First-principles data

one-shot HSE06 on r2SCAN+rVV10 orbitals and geometries gives a free-standing (011) film of 8 cation layers cut from polar orthorhombic (Pca21) HfO2 (polar axis c, with 1 × (O added as a peroxide) on each face per 37 Å² cell) (remark: not checked against measurements; includes the effect of the field from its faces' net charge; it may have no barrier to the lower form; only metastable) an excess energy per surface area (mean of both faces, relative to the crystal and free O2 at 0 K) of 1.843 J/m² and an energy relative to the bulk monoclinic (P21/c) phase and free O2 at 0 K of 605.9 meV per cation.
one-shot HSE06 on r2SCAN+rVV10 orbitals and geometries gives a substrate-free ZrO₂ film 2 cation layers thick, cut parallel to the (101) plane of the tetragonal P42/nmc crystal (hkl in the 3.6 × 3.6 × 5.2 Å cell setting, O → 2 F substitution at a coverage of 4 per 45 Å² on each surface) (remark: not checked against measurements; the film left that phase as it relaxed, and what it became depends on the search; the phase may yet survive in DFT) an excess energy per surface area (mean of both faces, relative to the crystal and free HF and H2O at 0 K) of -1.225 J/m², an energy relative to the bulk monoclinic (P21/c) phase and free HF and H2O at 0 K of -772.6 meV per cation and an energy change from the bare film (per O replaced by 2 F, taking up HF and giving off H2O, negative if favorable) of -1.655 eV.